First-principles data

We ran DFT (PBEsol) on a (112̄0)-oriented WC-type molybdenum monocarbide surface (7.2 Å thin film) and found that its mean distance to the nearest neighbour is 2.101 Å, its distance between the film's outermost nuclei is 5.602 Å and its shortest distance between two atoms is 2.019 Å.
We ran DFT (PBE) on a (101̄1)-oriented Au₄Ag surface (No. 166) (10.1 Å thin film) and found that its mean distance to the nearest neighbour is 2.854 Å, its distance between the film's outermost nuclei is 9.207 Å and its shortest distance between two atoms is 2.835 Å.
When a nanosheet of NiSBr (No. 59) (1-layer-thick film) is calculated with rev-vdW-DF2, the mean distance to the nearest neighbour is 2.300 Å, the height between the outermost atoms is 5.389 Å, the lattice constant a is 3.366 Å and the lattice constant b is 4.636 Å.
When a (112̄0)-oriented MgAl₂Si₂ surface (No. 164) (6.1 Å thin film) is calculated with DFT (PBEsol), the mean distance to the nearest neighbour is 2.546 Å, the distance between the film's outermost nuclei is 4.544 Å and the shortest distance between two atoms is 2.480 Å.
When the (11-20) surface of Al3As2Sb (P3m1) (4.1 Å film) is calculated with DFT (PBEsol), the mean distance to the nearest neighbour is 2.444 Å, the distance between the film's outermost nuclei is 2.977 Å and the shortest distance between two atoms is 2.402 Å.
When the (010) surface of PtNiGeSi (Pmc21) (11.9 Å film) is calculated with DFT (PBE), the mean distance to the nearest neighbour is 2.371 Å, the distance between the film's outermost nuclei is 10.62 Å and the shortest distance between two atoms is 2.323 Å.
We ran DFT (PBEsol) on a (100)-oriented WSnO₄ surface (No. 65) (10.2 Å thin film) and found that its mean distance to the nearest neighbour is 1.944 Å, its distance between the film's outermost nuclei is 9.707 Å and its shortest distance between two atoms is 1.752 Å.
We ran DFT (PBE) on a slab cut parallel to the (110) plane of Nb (niobium) (~12 Å thick, outermost Nb replaced by Mn) and found that its mean distance to the nearest neighbour is 2.669 Å, its height between the outermost atoms is 8.728 Å and its distance from a replaced site to the nearest atom of the rest of the film is 2.622 Å.
When a (100)-oriented surface of LiFeAs (lithium iron arsenide) (No. 129) (5.7 Å thin film) is calculated with DFT (PBE), the mean distance to the nearest neighbour is 2.417 Å, the distance between the film's outermost nuclei is 3.945 Å and the shortest distance between two atoms is 2.297 Å.
When a (110)-oriented NaSi₂N₃ surface (No. 36) (4.8 Å thin film) is calculated with DFT (PBEsol), the mean distance to the nearest neighbour is 1.807 Å, the distance between the film's outermost nuclei is 4.100 Å and the shortest distance between two atoms is 1.658 Å.
When a (110)-oriented rock-salt europium monoxide surface (5.3 Å thin film) is calculated with DFT (PBEsol), the mean distance to the nearest neighbour is 2.411 Å, the distance between the film's outermost nuclei is 3.525 Å and the shortest distance between two atoms is 2.336 Å.
When a sheet of TaPtAs2Br2 (Pm) (1 layer) is calculated with PBE+D3(BJ), the mean distance to the nearest neighbour is 2.592 Å, the height between the outermost atoms is 4.366 Å, the lattice constant a is 3.466 Å and the lattice constant b is 5.797 Å.
When a (110)-oriented TeSe surface (No. 123) (14.3 Å thin film) is calculated with DFT (PBEsol), the mean distance to the nearest neighbour is 2.829 Å, the distance between the film's outermost nuclei is 11.66 Å and the shortest distance between two atoms is 2.711 Å.
We ran DFT (PBE) on the (010) surface of FeCoB2 (Amm2) (5.7 Å film) and found that its mean distance to the nearest neighbour is 1.919 Å, its distance between the film's outermost nuclei is 4.231 Å and its shortest distance between two atoms is 1.771 Å.
We ran DFT (PBE) on a slab cut parallel to the (111) plane of Al (aluminum) (~12 Å thick, outermost Al replaced by Ti) and found that its mean distance to the nearest neighbour is 2.790 Å, its height between the outermost atoms is 9.063 Å and its distance from a replaced site to the nearest atom of the rest of the film is 2.781 Å.
We ran DFT (PBEsol) on a (112̄0)-oriented wurtzite gallium phosphide surface (3.8 Å thin film) and found that its mean distance to the nearest neighbour is 2.281 Å, its distance between the film's outermost nuclei is 2.279 Å and its shortest distance between two atoms is 2.281 Å.
We ran DFT-LDA on the (010) surface of KYAl8 (C2/m) (8.6 Å film) and found that its mean distance to the nearest neighbour is 2.726 Å, its distance between the film's outermost nuclei is 7.455 Å and its shortest distance between two atoms is 2.557 Å.
When a (100)-oriented Ca₄PSbO surface (No. 107) (6.8 Å thin film) is calculated with DFT (PBEsol), the mean distance to the nearest neighbour is 2.523 Å, the distance between the film's outermost nuclei is 5.017 Å and the shortest distance between two atoms is 2.262 Å.
We ran DFT (PBEsol) on a (110)-oriented LiBeIrCu surface (No. 216) (3.9 Å thin film) and found that its mean distance to the nearest neighbour is 2.369 Å, its distance between the film's outermost nuclei is 3.589 Å and its shortest distance between two atoms is 2.252 Å.
We ran DFT (PBEsol) on the (110) surface of AgSe (F-43m) (8.3 Å film) and found that its mean distance to the nearest neighbour is 2.476 Å, its distance between the film's outermost nuclei is 6.636 Å and its shortest distance between two atoms is 2.467 Å.
We ran DFT (PBEsol) on a nanosheet of Sb₄Se₃S₃ and found that its mean distance to the nearest neighbour is 2.552 Å, its height between the outermost atoms is 6.833 Å, its lattice constant a is 3.851 Å, its lattice constant b is 13.99 Å, its mean distance from S to its nearest neighbour is 2.510 Å and its mean distance from Se to its nearest neighbour is 2.620 Å.
We ran DFT (PBE) on a (010)-oriented surface of SiC (silicon carbide) (No. 8) (8.4 Å thin film) and found that its mean distance to the nearest neighbour is 1.720 Å, its distance between the film's outermost nuclei is 7.660 Å and its shortest distance between two atoms is 1.402 Å.
We ran r2SCAN meta-GGA on the (110) surface of W6C5 (C2/m) (4.4 Å film) and found that its mean distance to the nearest neighbour is 2.016 Å, its distance between the film's outermost nuclei is 3.165 Å and its shortest distance between two atoms is 1.974 Å.
When a (010)-oriented AlIn₅As₆ surface (No. 8) (19.2 Å thin film) is calculated with DFT (PBEsol), the mean distance to the nearest neighbour is 2.559 Å, the distance between the film's outermost nuclei is 17.70 Å and the shortest distance between two atoms is 2.463 Å.
When the (11-20) surface of InGaNSb (R3m) (5.8 Å film) is calculated with DFT (PBEsol), the mean distance to the nearest neighbour is 2.134 Å, the distance between the film's outermost nuclei is 4.887 Å and the shortest distance between two atoms is 1.849 Å.
We ran DFT (PBE) on the (100) surface of NiCu5 (C2/m) (11.4 Å film) and found that its mean distance to the nearest neighbour is 2.506 Å, its distance between the film's outermost nuclei is 10.07 Å and its shortest distance between two atoms is 2.475 Å.
When a (111)-oriented LuIn₃ surface (No. 221) (10.3 Å thin film) is calculated with DFT-LDA, the mean distance to the nearest neighbour is 3.103 Å, the distance between the film's outermost nuclei is 8.109 Å and the shortest distance between two atoms is 3.060 Å.
We ran DFT (PBEsol) on a (100)-oriented NbWSi₄ surface (No. 65) (9.1 Å thin film) and found that its mean distance to the nearest neighbour is 2.579 Å, its distance between the film's outermost nuclei is 6.969 Å and its shortest distance between two atoms is 2.505 Å.
When a nanosheet of 3R-niobium disulfide (1-layer-thick film) is calculated with r2SCAN+D3(BJ), the mean distance to the nearest neighbour is 2.474 Å, the height between the outermost atoms is 3.103 Å and the lattice constant a is 3.337 Å.
When a (0001)-oriented surface of Ag (silver) (No. 166) (14.6 Å thin film) is calculated with DFT (PBE), the mean distance to the nearest neighbour is 2.913 Å, the distance between the film's outermost nuclei is 11.97 Å and the shortest distance between two atoms is 2.913 Å.
When the (010) surface of FeNiB2 (Pmn21) (10.1 Å film) is calculated with DFT-LDA (remark: doubtful), the mean distance to the nearest neighbour is 1.927 Å, the distance between the film's outermost nuclei is 8.973 Å and the shortest distance between two atoms is 1.799 Å.
We ran DFT (PBEsol) on the (001) surface of PtS2 (Pa-3) (8.7 Å film) (remark: doubtful: the cells may differ in a second way, such as a distortion that only some of them made, so their differences needn't come from the stated change) and found that its mean distance to the nearest neighbour is 2.265 Å, its distance between the film's outermost nuclei is 8.482 Å and its shortest distance between two atoms is 2.209 Å.